Computed values

SiC in P63mc, oxygen occupying the silicon site at a single Shockley fault with (3,1) stacking on the (0001) plane, 4H polytype, Zhdanov symbol read towards the Si-terminated face, charge state q = 0 | r2SCAN (VASP) | relaxation volume far from the fault -0.1 Å^3